Computed values

amorphous InGaZnO4, O atom (of a hydroxyl; neighbours Ga at 1.86 Å (which has 5 O), In at 2.17 Å (6 O); H at 1.035 Å; 1.03 Å from the defect) at interstitial H (charge +1; as a hydroxyl; nearest metals Ga at 2.3 Å, Zn at 2.6 Å, In at 2.8 Å, In at 2.9 Å and In at 3.0 Å)
functional: LAK with a full core hole on r2SCAN geometries
remark: such values missed their lab check; a learned potential made the glass; includes a lasting rearrangement of the glass
O K-edge XAS onset shift vs. the same atom in the defect-free structure: 1.20 eV
ΔE_centroid (O K-edge XAS, relative to the same atom without the defect): 1.03 eV